First-principles data

[optB88-vdW//r2SCAN+rVV10] amorphous SiO₂ surface bearing 4.1 OH groups per nm², benzaldehyde adsorbed, slab cell with a surface area of 1.45 nm² (remark: not checked against measurements; one patch of a glass that a learned potential made; the slab has a lower form): molecular E_ads, negative for exothermic adsorption = -1.52 eV
[optB88-vdW//r2SCAN+rVV10] non-crystalline Si₃N₄ with 4.3 surface NH₂ and 4.3 surface NH per square nanometer, bis(cyclopentadienyl)dimethylhafnium adsorbed on a full inhibitor layer of acetic acid (bound by AcOH + NH2* → C2H3O2* + NH3; 4.3 per nm²), less one molecule per cell,, slab cell with a surface area of 1.16 nm² (remark: not checked against measurements; one patch of a glass that a learned potential made; the slab has a lower form): molecular E_ads, negative for exothermic adsorption = -1.13 eV
[RPBE//r2SCAN+rVV10] bare Ru(0001) slab, dichlorobis(cyclopentadienyl)hafnium adsorbed, slab cell with a surface area of 1.01 nm² (remark: not checked against measurements): molecular E_ads, negative for exothermic adsorption = 0.90 eV
[HSE06-D3(BJ)//r2SCAN+rVV10] hydroxylated monoclinic ZrO2(-111), with 4.5 bridging OH per nm², tetrakis(dimethylamido)zirconium adsorbed on a full inhibitor layer of bis(dimethylamino)dimethylsilane (bound by SiMe2(NMe2)2 + H* → SiC4H12N* + C2H7N; 2.3 per nm²), less one molecule per cell,, 1.33 nm² cell (remark: not checked against measurements): molecular E_ads, negative for exothermic adsorption = -2.18 eV
[r2SCAN+rVV10] amorphous HfO₂ surface bearing 6.7 OH groups per nm², tetrakis(dimethylamido)hafnium adsorbed on a full inhibitor layer of 3-hexyne (bound by hexyne + H* → C6H11*; 2.5 per nm²), slab cell with a surface area of 1.19 nm² (remark: not checked against measurements; one patch of a glass that a learned potential made): molecular E_ads, negative for exothermic adsorption = -0.77 eV
[r2SCAN+rVV10] clean (001) surface of C54-TiSi₂, tricarbonyl(trimethylenemethane)ruthenium adsorbed on a full inhibitor layer of bis(dimethylamino)dimethylsilane (bound by SiMe2(NMe2)2 → SiC4H12N* + C2H6N*; 1.3 per nm²), less one molecule per cell,, slab cell with a surface area of 1.57 nm² (remark: not checked against measurements; the slab has a lower form): molecular E_ads, negative for exothermic adsorption = -2.14 eV
[optB88-vdW//r2SCAN+rVV10] clean NiSi(010) (Pnma setting, b the shortest axis), MoCl5 adsorbed on a full inhibitor layer of aniline (bound by aniline → C6H6N* + H*; 2.7 per nm²), slab cell with a surface area of 1.13 nm² (remark: not checked against measurements; the slab has a lower form): molecular E_ads, negative for exothermic adsorption = -2.31 eV
[r2SCAN+rVV10] bare Cu(111) slab, HfCl4 adsorbed on a full inhibitor layer of 1,3-dimethylimidazol-2-ylidene (bound by IMe → C5H7N2* + ½ H2; 3.4 per nm²), less one molecule per cell,, slab cell with a surface area of 1.48 nm² (remark: not checked against measurements): molecular E_ads, negative for exothermic adsorption = -1.33 eV
[optB88-vdW//r2SCAN+rVV10] Cu2O(100) with 5.6 bridging OH per nm² (a model of copper's native oxide), carrying the product of Mo(CO)6 → Mo(CO)5* + CO, H2 adsorbed, slab cell with a surface area of 1.43 nm² (remark: not checked against measurements): molecular E_ads, negative for exothermic adsorption = -0.10 eV
[optB88-vdW//r2SCAN+rVV10] bare W(110) slab, (cyclopentadienyl)tris(dimethylamido)hafnium adsorbed on a full inhibitor layer of octylphosphonic acid (bound by OctPO3H2 → PC8H18O3* + ½ H2; 5.4 per nm²), slab cell with a surface area of 1.48 nm² (remark: not checked against measurements): molecular E_ads, negative for exothermic adsorption = -0.82 eV
[optB88-vdW//r2SCAN+rVV10] TiN(100) (clean surface), (2,4-dimethylpentadienyl)(ethylcyclopentadienyl)ruthenium adsorbed on a full inhibitor layer of butanethiol (bound by BuSH → C4H9S* + ½ H2; 5.6 per nm²), less one molecule per cell,, slab cell with a surface area of 1.78 nm² (remark: not checked against measurements; its electronic state is in doubt; the reference layer relaxed to a lower form): molecular E_ads, negative for exothermic adsorption = -0.76 eV
[r2SCAN+rVV10] amorphous Al₂O₃ surface bearing 7.2 OH groups per nm², iodoethane adsorbed, slab cell with a surface area of 1.11 nm² (remark: not checked against measurements; one patch of a glass that a learned potential made; the slab has a lower form): molecular E_ads, negative for exothermic adsorption = -0.66 eV
[rev-vdW-DF2//r2SCAN+rVV10] Si₀.₅Ge₀.₅(100)-(2×1) slab with one H adsorbed on each atom of the surface dimers, GeH4 adsorbed, slab cell with a surface area of 1.22 nm² (remark: not checked against measurements; one random arrangement of the alloy): molecular E_ads, negative for exothermic adsorption = -0.20 eV
[r2SCAN+rVV10] bare Mo(110) slab, tetrakis(dimethylamido)zirconium adsorbed, slab cell with a surface area of 1.12 nm² (remark: crowded by its periodic images): molecular E_ads, negative for exothermic adsorption = -3.87 eV
[r2SCAN+rVV10] H/Co(0001) (θ = 1 ML, fcc hollows), aniline adsorbed, slab cell with a surface area of 0.84 nm² (remark: not checked against measurements): molecular E_ads, negative for exothermic adsorption = -0.71 eV
[optB88-vdW//r2SCAN+rVV10] a-MoO₃ with 4.1 OH/nm² (Mo native oxide model), H2O adsorbed on a full inhibitor layer of (dimethylamino)trimethylsilane (bound by SiMe3(NMe2) + H* → SiC3H9* + C2H7N; 2.7 per nm²), slab cell with a surface area of 1.46 nm² (remark: r2SCAN+rVV10 missed its lab check on layers' densities and losses; one patch of a glass that a learned potential made): molecular E_ads, negative for exothermic adsorption = -0.41 eV
[optB88-vdW//r2SCAN+rVV10] amorphous TiO₂ surface bearing 4.1 OH groups per nm², tetrakis(dimethylamido)titanium adsorbed on a full inhibitor layer of acetic acid (bound by AcOH + OH* → C2H3O2* + H2O; 4.1 per nm²), less one molecule per cell,, slab cell with a surface area of 1.46 nm² (remark: not checked against measurements; one patch of a glass that a learned potential made): molecular E_ads, negative for exothermic adsorption = -1.10 eV
[HSE06-D3(BJ)//r2SCAN+rVV10] W native oxide, modeled as a-WO₃ with 4.1 OH/nm², HfCl4 adsorbed on a full inhibitor layer of bis(dimethylamino)dimethylsilane (bound by SiMe2(NMe2)2 + 2 H* → SiC4H13N* + C2H7N; 2.0 per nm²), less one molecule per cell,, slab cell with a surface area of 1.46 nm² (remark: not checked against measurements; one patch of a glass that a learned potential made): molecular E_ads, negative for exothermic adsorption = -2.06 eV